First-principles data

| Crystal | Symmetry | Functional | Remark | Result |
|---|---|---|---|---|
| SnSbTe4 | P-3m1 | r²SCAN+rVV10 | - | heat of formation -0.13 eV per atom |
| TaNiP | Pnma | r²SCAN, for the best-conducting or the mean polarisation | above a zero of ε1 at 0.25 eV that is too damped to count | energy ħω_pl of the lowest plasma resonance (highest-conductivity or mean polarisation) 22.95 eV |